Simulation summary

DFT (r2SCAN) run on IrBi2CaO8 in Cmmm finished: net magnetic moment = 0.00 μB per atom